DFT results

Crystal; Symmetry; Theory; Result
Dy5Pd2Bi; I4/mcm, tetragonal; DFT (PBE); "crystallographic density Dx 9.74 g/cm³; decomposition energy (negative if stable) 2 meV per atom; DOS(EF) 0.83 per eV per atom"
NiVO3; P-1, triclinic; r2SCAN meta-GGA; crystallographic density Dx 5.40 g/cm³
Tb3Ni3Ga2; Cmcm; DFT (PBE); "crystallographic density Dx 8.68 g/cm³; decomposition energy (negative if stable) 39 meV per atom; DOS(EF) 0.83 per eV per atom"
TlHg2F3; P4/nmm; DFT (PBE); "crystallographic density Dx 8.41 g/cm³; decomposition energy (negative if stable) 16 meV per atom; cohesive energy 2.34 eV per atom"